Calculated properties

r2SCAN+rVV10 with HSE06 band edges gives the V(110)–ZrO2(001) (baddeleyite structure) interface a φ_Bn of 0.92 eV.
r2SCAN with HSE06 band edges gives a film of HfSn on Ge(111) (remark: this method failed its lab check) a φ_Bn of 0.49 eV and a φ_Bp of 0.16 eV.
r2SCAN+rVV10 with HSE06 band edges gives P213 PtAl(110) on Pnma TlF3(101) (remark: this method failed a lab check: a barrier's change between two metals on one substrate) a φ_Bn of -0.82 eV and a φ_Bp of 4.06 eV.
r2SCAN+rVV10 with HSE06 band edges gives monoclinic Sr2B2O5(001) contacted by ZrSi2-type HfGe2(010) (remark: this method failed a lab check: a barrier's change between two metals on one substrate) a φ_Bn of 1.14 eV and a φ_Bp of 5.03 eV.
r2SCAN+rVV10 with HSE06 band edges gives I4/mmm Pt2Si(112) on P-3m1 Ge2Sb2Te5(0001) (remark: this method failed a lab check: a barrier's change between two metals on one substrate) a φ_Bn of 0.10 eV and a φ_Bp of 0.23 eV.
r2SCAN with HSE06 band edges gives IrSn on diamond(111) (remark: this method failed its lab check) a φ_Bn of 4.29 eV and a φ_Bp of 1.00 eV.
r2SCAN with HSE06 band edges gives a film of W2B on SiGe(100) (remark: this method failed its lab check) a φ_Bn of 0.61 eV and a φ_Bp of 0.42 eV.
r2SCAN with HSE06 band edges predicts that a film of Hf2Ni on AlN(000-1) (remark: this method failed its lab check) has a φ_Bn of 0.99 eV and a φ_Bp of 4.62 eV.
r2SCAN with HSE06 band edges predicts that WN on GaN(0001) (remark: this method failed its lab check) has a φ_Bn of 0.18 eV and a φ_Bp of 2.98 eV.
r2SCAN with HSE06 band edges predicts that NiSb on AlSb(001) (remark: this method failed a lab check: a barrier's change between two contacts on one III–V crystal; this method failed a lab check: a barrier's change between two nitrides or other such compounds on Si or Ge) has a φ_Bn of 1.10 eV and a φ_Bp of 0.47 eV.
r2SCAN+rVV10 with HSE06 band edges gives tetragonal Ba2HfS4(001) contacted by hexagonal Ti2AlC(0001) (remark: this method failed a lab check: a barrier's change between two metals on one substrate) a φ_Bn of -1.39 eV and a φ_Bp of 3.01 eV.
r2SCAN with HSE06 band edges gives a film of YTe on GaN(000-1) (remark: this method failed its lab check) a φ_Bn of 0.04 eV and a φ_Bp of 3.12 eV.
r2SCAN with HSE06 band edges gives V5Si3 on InGaAs2(110) (remark: this method failed its lab check) a φ_Bn of -0.11 eV and a φ_Bp of 0.63 eV.
r2SCAN with hybrid band edges gives the a-Ge0.8Hf0.2O2/GaN interface (remark: a learned potential made the glass; this method failed a lab check: barrier for electrons) a conduction-edge offset (insulator relative to the semiconductor) of 1.629 eV.
r2SCAN+rVV10 with HSE06 band edges gives orthorhombic GeSe(001) contacted by C15 MgCu2(100) (remark: this method failed a lab check: a barrier's change between two metals on one substrate) a φ_Bn of 0.66 eV and a φ_Bp of 0.68 eV.
r2SCAN+rVV10 with HSE06 band edges gives Ccce AuSn4(010) on I4/mcm BaTe2(112) (remark: this method failed a lab check: a barrier's change between two metals on one substrate) a φ_Bn of 0.74 eV and a φ_Bp of 0.34 eV.
r2SCAN+rVV10 with HSE06 band edges predicts that R-3c LaCuO3(01-12) on P-3m1 CaMg2Sb2(0001) (remark: this method failed a lab check: a barrier's change between two metals on one substrate) has a φ_Bn of 0.48 eV and a φ_Bp of 0.70 eV.
r2SCAN with HSE06 band edges predicts that a film of TiC on InGaAs2(110) (remark: this method failed a lab check: a barrier's change between two contacts on one III–V crystal; this method failed a lab check: a barrier's change between two nitrides or other such compounds on Si or Ge) has a φ_Bn of -0.18 eV and a φ_Bp of 0.69 eV.
r2SCAN with HSE06 band edges predicts that a film of Pd3B on AlP(110) (remark: this method failed its lab check) has a φ_Bn of 0.90 eV and a φ_Bp of 1.35 eV.
r2SCAN with hybrid band edges gives the a-Hf0.9Mg0.1O1.9/GaN interface (remark: a learned potential made the glass; this method failed a lab check: barrier for electrons) a conduction-edge offset (insulator relative to the semiconductor) of 1.84 eV.
r2SCAN+rVV10 with HSE06 band edges gives Pm-3m TmTl(100) on Pnnm In4Se3(100) (remark: this method failed a lab check: a barrier's change between two metals on one substrate; 4f levels left out) a φ_Bn of 0.03 eV and a φ_Bp of 0.60 eV.
r2SCAN+rVV10 with HSE06 band edges predicts that In(101)/single-layer HfSe2 (remark: this method failed a lab check: a barrier's change between two contacts, against spectra) has a φ_Bn of 0.182 eV and a φ_Bp of 0.954 eV.
r2SCAN+rVV10 with HSE06 band edges predicts that monolayer PdSe2 on WSi2(110) (remark: the sheet didn't stay whole; this method failed a lab check: a barrier's change between two contacts, against spectra) has a φ_Bn of 0.798 eV and a φ_Bp of 1.447 eV.
r2SCAN+rVV10 with HSE06 band edges gives cubic Dy2O3(110) contacted by bcc V(110) (remark: this method failed a lab check: a barrier's change between two metals on one substrate; 4f levels left out) a φ_Bn of 0.91 eV and a φ_Bp of 4.58 eV.